Computed values

formula, symmetry, theory, volume [Å³/atom]
Sc2SbTe, R-3m, r²SCAN, 25.6
Ir2SiSb2Te, P21, HSEsol, 20.2
NaLu3Si2O9, P21/c, r²SCAN, 12.7
rhombohedral Si2Te3, "R-3m, #166", rev-vdW-DF2, 26.2
cubic Ti6Ni17Si7, "Fm-3m, #225", r²SCAN, 11.6
monoclinic MgGaGeAs3, "Cc, #9", r2SCAN+rVV10, 23.9
Cs9AuO, Cmmm, r²SCAN, 82.4
orthorhombic CsAu4, "Fmmm, #69", rev-vdW-DF2, 32.6
Nb6Si5, Ibam, r²SCAN, 15.7
rhombohedral ZnSiCO, "R3m, #160", r²SCAN, 10.8
orthorhombic Na3OI, "Pnma, #62", r²SCAN, 23.1
Zr6Pt2Pb, I4/mcm, GGA-PBEsol, 21.0